Computed values

Within DFT-PBEsol, tetragonal CoCuAl$_{2}$ [#123] is found to have a net spin moment of 0.05 μB/atom.
CoPd2Ni [P4/mmm] was studied in DFT-PBEsol, where its net spin moment equals 0.83 μB/atom.
Within PBEsol+SOC, trigonal Mn$_{7}$Al$_{2}$ [#164] (remark: doubtful) is found to have a net spin moment of 0.26 μB/atom.
trigonal MgNdCo2P2 [P-3m1, No. 164] was studied in DFT-PBEsol, where its net spin moment equals 0.56 μB/atom.
cubic Fe$_{3}$PdP [#221] was studied in HSE12, where its net spin moment equals 1.85 μB/atom.
Within DFT (LDA), hexagonal Ta$_{2}$Ti$_{3}$CN$_{4}$ [#187] is found to have a net spin moment of 0.00 μB/atom.
rhombohedral TlMnF$_{6}$ [#148] (lattice fixed to that of TlCoF$_{6}$) was studied in DFT-r2SCAN (remark: doubtful: the run may have ended in a false, metastable or unconverged electronic or spin state), where its net spin moment equals 0.25 μB/atom.
Within PBE0-1/3, Sr2MnWO6 [I4/m] (remark: not the ground state) is found to have a net spin moment of 0.50 μB/atom.
CoCuPd8 [Cmmm] was studied in r2SCAN+rVV10, where its net spin moment equals 0.42 μB/atom.
Within DFT (LDA), rhombohedral MnSnO$_{3}$ [#148] (lattice fixed to that of MgSnO$_{3}$) is found to have a net spin moment of 1.00 μB/atom.
Within DFT-r2SCAN, hexagonal Sr$_{2}$CoAuP$_{2}$ [#187] (remark: doubtful) is found to have a net spin moment of 0.28 μB/atom.
tetragonal FePdNi [#107] was studied in DFT-PBEsol, where its net spin moment equals 1.26 μB/atom.
rhombohedral NiO [#166] (uniaxial [11$\bar{2}$0] strain of -2.25%, laterally clamped) was studied in MS0, where its net spin moment equals 0.00 μB/atom.
tetragonal Mn$_{2}$AlSi [#123] was studied in optPBE-vdW, where its net spin moment equals 0.63 μB/atom.
orthorhombic Y$_{2}$MnV$_{3}$Al$_{4}$C$_{2}$ [#69] was studied in DFT-PBEsol (remark: not the ground state), where its net spin moment equals 0.16 μB/atom.
trigonal Cu$_{2}$NiO$_{2}$ [#164] was studied in PBEsol+U+SOC, where its net spin moment equals 0.32 μB/atom.
Within MS0, FeF4 [Cmmm] (+1.5% uniaxial strain along [100]) (remark: not the ground state) is found to have a net spin moment of 0.00 μB/atom.
Within DFT-r2SCAN, tetragonal Ir$_{2}$PtNi [#119] (lattice fixed to that of Ir$_{2}$CoNi) is found to have a net spin moment of 0.13 μB/atom.
Within DFT-HSE06, tetragonal CsLiMnTe$_{2}$ [#119] (biaxial ε$_{∥}$ = +0.8%, (001) plane) (remark: not the ground state) is found to have a net spin moment of 1.00 μB/atom.
cubic MnGa [#198] (under 5 GPa) was studied in SOGGA, where its net spin moment equals 0.91 μB/atom.
cubic MnAl [#221] (biaxial ε$_{∥}$ = -0.8%, (110) plane) was studied in r2SCAN+SOC, where its net spin moment equals 1.64 μB/atom.
Heusler FeCo$_{2}$In was studied in TM, where its net spin moment equals 1.28 μB/atom.
rhombohedral CaReF$_{6}$ [#148] (biaxial ε$_{∥}$ = -1%, (11$\bar{2}$0) plane) was studied in DFT-HSE06, where its net spin moment equals 0.38 μB/atom.
Within DFT-r2SCAN, tetragonal MnGa$_{2}$O$_{4}$ [#82] is found to have a net spin moment of 0.71 μB/atom.
tetragonal Rh$_{2}$Au$_{3}$ [#139] was studied in r2SCAN+rVV10, where its net spin moment equals 0.39 μB/atom.
Within DFT-HSE06, TaFeIr2 [I-4m2] (remark: not the ground state) is found to have a net spin moment of 0.87 μB/atom.
tetragonal Ti$_{3}$RhCo$_{2}$ [#123] was studied in DFT-r2SCAN (remark: doubtful), where its net spin moment equals 0.40 μB/atom.
Within r2SCAN+SOC, cubic ZrFe$_{2}$Ga [#225] (lattice fixed to that of TiFe$_{2}$Ga) (remark: doubtful: a control may not isolate what it is meant to, or may not be quite as described) is found to have a net spin moment of 0.23 μB/atom.
Within r2SCAN+SOC, MnGa2S2O2 [C2] (remark: not the ground state) is found to have a net spin moment of 0.71 μB/atom.
Within DFT-PBEsol, HfPd2Mn [I4/mmm] is found to have a net spin moment of 0.86 μB/atom.
yttrium chromite (YCrO3) [R-3c, No. 167] (on the lattice of LaCrO3) was studied in DFT-PBEsol, where its net spin moment equals 0.60 μB/atom.
NbNiCo4 [F-43m] (on the lattice of NbRhCo4) was studied in WC, where its net spin moment equals 0.70 μB/atom.